First-principles data

[r²SCAN+rVV10] In4Se3(010) (Pnnm)/InP(110) (F-43m) junction: work of separation = 0.549 J/m², shortest distance across = 2.63 Å, interface dipole = -0.320 eV
[r²SCAN+rVV10] W(111) (Im-3m)/GaSe(0001) (P-6m2) junction (remark: this method failed a lab check: work of separation): work of separation = 1.31 J/m²
[r²SCAN+rVV10] Fe4N(100) (Pm-3m)/HgIn(01-12) (R-3m) junction: work of separation = 2.51 J/m², shortest distance across = 2.64 Å, contact potential = 0.810 eV
[r²SCAN+rVV10] RbIO3(11-20) (R3m)/Ge(110) (Fd-3m) junction, lattice match 2: work of separation = 0.607 J/m², shortest distance across = 1.93 Å, interface dipole = -1.33 eV